Calculated properties

Crystal  Space group  Method  Result
MnCaB2O5  P21/c, #14  r²SCAN+U and HSE06  ion-clamped dielectric constant 2.96; ε0 − ε∞ 6.21; optical index n 1.72; double refraction 0.048; sub-gap reflectivity R 0.070; αel 9.23 Å³ per formula unit
holmium aluminate  Pnma, #62  r2SCAN meta-GGA  1D u_rms(Ho) at 298 K 0.059 Å; 1D u_rms(Al) at 298 K 0.055 Å; 1D u_rms(O) at 298 K 0.065 Å